{"compound": "HfO2", "system": "Hf primary knock-on atom (PKA), monoclinic baddeleyite, a < b < c, β = 99°, bonded to 7 O, 192-atom supercell at 0 K, recoil along [0.39 -0.19 -1], 57° from pointing at a bonded neighbour, impact parameter 1.2 Å to the O atom 3.5 Å ahead, single trajectory at 42.8 eV recoil energy", "method": "r²SCAN molecular dynamics", "remark": "may be off, as a trajectory didn't conserve energy well", "instantaneous KE of the primary recoil (t = 1040.06 fs) [eV]": 0.05}